- the reaction AlH2F* → AlH2* + F* on Al/Ru-terminated RuAl(110): harmonic transition-state theory on optB88-vdW//rev-vdW-DF2 (remark: the same calculation in rev-vdW-DF2 missed its lab check on barriers) log₁₀ of the forward rate constant kf (s⁻¹) at 200 °C -2.3, log₁₀ of the forward rate constant kf (s⁻¹) at 300 °C 0.3, log₁₀ of the forward rate constant kf (s⁻¹) at 400 °C 2.1, log10 of the reverse rate constant in s⁻¹ at 300 °C, per site at unit coverages 13.0, log10 of the reactive sticking probability at 300 °C 0.0
- clean anatase TiO₂(101) surface, ordered monolayer of the carboxylic acid C7H5F9O2 (R-COOH → RCOO* + H*, R = 1H,1H,2H,2H-perfluorohexyl, H* on a surface anion), surface density 2.58 molecules per nm², 1 in each cell: BEEF-vdW on rev-vdW-DF2 geometries (remark: this kind of calculation missed its lab check; such changes were mostly too negative) change in work function after coating, taken as the vacuum-level step with band bending neglected 0.11 eV
- dissociation of adsorbed Si₃H₈ into adsorbed SiH₃SiHSiH₃ and H on Ni/Si-terminated NiSi(111) with 6.9 preadsorbed Cl atoms per nm², surface cell area 1.16 nm²: rev-vdW-DF2 (remark: this method missed its lab check on clean surfaces' barriers; no saddle was found on the path) apparent activation energy along the proposed path, relative to the reactant in the gas phase 0.31 eV
- alpha-quartz SiO₂ (P3₂21, no. 154), defect pair of an As atom occupying a Si lattice site and a Ga atom occupying a Si lattice site (As_Si–Ga_Si), global-minimum configuration found for each charge state: HSE (remark: not checked against measurements) algebraically smallest eigenvalue of Pij, the elastic dipole tensor, in the 0 charge state (positive if the crystal expands) -1.7 eV, second-largest principal component of the elastic dipole tensor for charge state 0 (positive if the defect expands the lattice) 0.8 eV, P1 in the 0 charge state (elastic dipole principal values ordered P1 ≥ P2 ≥ P3, positive for dilatation of the crystal) 3.3 eV
- reaction OH* → H* + O* on Al/Rh-terminated RhAl(110) precovered with 5.9 Al(CH3) per nm², surface cell area 1.01 nm²: harmonic transition-state theory on r2SCAN+rVV10//rev-vdW-DF2 (remark: the same calculation in rev-vdW-DF2 missed its lab check on clean surfaces' barriers; the surface itself rearranges; the layer rearranges into a higher form than its reference, and a lower one may exist; only an estimate, as no saddle converged) log₁₀ of the forward rate constant kf (s⁻¹) at 200 °C -2.8, log₁₀ of the forward rate constant kf (s⁻¹) at 300 °C -0.1, log₁₀ of the forward rate constant kf (s⁻¹) at 400 °C 1.8
- MoI₄ adsorbed on Mo(110) with a precoverage of 3.6 C₂H₅ nm⁻², surface cell area 1.12 nm²: RPBE//rev-vdW-DF2 (remark: the same calculation in rev-vdW-DF2 missed its lab check on clean surfaces; an adsorbed state may be short-lived; it may split as it lands) adsorption energy ΔE_ads (exothermic negative) -2.29 eV
- Al (Fm3̄m, no. 225), Ar at a vacancy trap site, exposed to Ar at a partial pressure of 1 bar, vacancy population equilibrated, in the absence of compound formation: r²SCAN (remark: not checked against measurements) log10 of the argon solubility (atoms per host atom) at 100 °C -79.9, log10 of the argon solubility (atoms per host atom) at 400 °C -47.1, log10 of the argon solubility (atoms per host atom) at 800 °C -31.9
- α-Al₂O₃ with a hydroxylated (0001) facet carrying terminal OH at 5.1 nm⁻² and bridged OH at 5.1 nm⁻², surface Al atom (bonded to 4 O, and to O of the adsorbate; 1.5 Å below the adsorbate-free surface's top heavy atom) beside intact adsorbed acetylacetone (enol), θ = 0.73 nm⁻²: r2SCAN ΔSCF on r2SCAN+rVV10 geometries (remark: a bond of the surface opens) Al 2p3/2 chemical shift referenced to the substrate's own Al 2p3/2 line 0.45 eV, initial-state component of the Al 2p3/2 binding energy shift with respect to the substrate line 0.15 eV, core-hole screening contribution to the Al 2p3/2 BE shift relative to the substrate signal 0.30 eV
- MoC (P6̄m2, no. 187), interstitial Ti diffusion: r²SCAN (remark: not checked against measurements) migration energy in the (001) plane 2.11 eV, barrier to long-range 3D migration 2.56 eV, dissolution energy of Ti at the rate-limiting saddle point (reference: bulk titanium) 9.29 eV, ΔE (true interstitial − most stable form, on a host atom's site) 0.05 eV, direct interstitial hopping barrier (no intermediate substitutional configuration) 2.06 eV
- amorphous indium zinc oxide with an atomic In:Zn ratio of 1:5, Zn atom (bonded to 4 O; 3.93 Å from the defect) at an O vacancy holding two H (charge +2; as one H on metal and a hydroxyl; the missing O was bonded to 2 In and 2 Zn; nearest metals Zn at 1.9 Å, Zn at 1.9 Å, In at 2.6 Å, In at 2.9 Å and Zn at 3.3 Å): r²SCAN (remark: such values missed their lab check; a learned potential made the glass) zinc-67 quadrupolar coupling C_Q -7.7 MHz, quadrupolar asymmetry 0.89
- ferroelectric Pca2_1 Hf₀.₅Zr₀.₅O₂(001) film sandwiched between O-terminated RuO₂(100) electrodes under short-circuit conditions, 6 cation planes thick, ordered alloy, rutile RuO2 strained to fit the film, abrupt single-domain model, polarization counted from cubic fluorite, polarity named as it started, at the interface that the polarization points away from: r2SCAN+rVV10 (remark: not checked against measurements; the film distorted out of its phase; the film reconstructed here) interlayer spacing between the last cation layer of the film and the first electrode layer 1.65 Å, corrugation of the electrode plane nearest the film 0.39 Å, QTAIM charge per unit area on the closer half of the electrode -1.25 e/nm², mean Bader charge on the outermost oxygen atoms of the film -1.09 e, height of the film's outermost O atom relative to its last cation plane 1.41 Å
- Mo2C (Pbcn), dissolved Hf, rich limits set by the pure elements or spontaneous vacancies, ignoring other compounds: r²SCAN (remark: this method missed its lab check) Mo-rich equilibrium activation enthalpy of diffusion via V_Mo, with its most stable site as the zero of energy 5.08 eV, equilibrium activation energy for diffusion by the Mo vacancy mechanism, relative to its most stable site (C-rich limit) 4.82 eV
- amorphous indium zinc oxide with an atomic In:Zn ratio of 2:1, O atom (bonded to 4 In and 1 Zn; 3.38 Å from the defect) at interstitial H (charge +1; as a hydroxyl; nearest metals Zn at 2.4 Å, Zn at 2.5 Å, In at 2.6 Å, Zn at 2.6 Å and Zn at 3.0 Å): LAK on r2SCAN geometries (remark: such values missed their lab check; a learned potential made the glass; the sign means little, as η is near 1) ¹⁷O quadrupole coupling C_Q (eQV_zz/h) -1.00 MHz
- CH₂ adsorbate on the Ir(111) slab with a pre-existing adlayer of 1.9 Cp rings/nm², surface cell area 1.61 nm²: rev-vdW-DF2 (remark: an adsorbed state may be short-lived; the layer has a lower arrangement that the search missed) minimum adsorbate–surface C–Ir distance 2.08 Å, d_C–H of the adsorbed species 1.10 Å
- amorphous indium gallium oxide with an atomic In:Ga ratio of 2:1, O atom (bonded to 4 In; to 3 In without the defect; 2.60 Å from the defect) at an O vacancy holding one H (charge -1; as H on metal; the missing O was bonded to 2 In and 1 Ga; nearest metals Ga at 1.6 Å, In at 1.9 Å, In at 2.4 Å, In at 3.1 Å and Ga at 3.1 Å): r²SCAN (remark: such values missed their lab check; a learned potential made the glass; metals trap two of the electrons, and in HSE06 such forms are almost never as stable as charge +1) ¹⁷O quadrupole coupling C_Q (eQV_zz/h) 5.18 MHz, quadrupolar asymmetry 0.32
- entrance-channel complex of the gas-phase RhCl₃ + CH₃SH → Rh(CH₃S)Cl₂ + HCl protolysis, multiplicity: singlet: ωB97X-D3(BJ) d(H–Cl) for the bond formed by the reaction 2.92 Å, H-Cl Mayer bond order (bond formed by the reaction) 0.00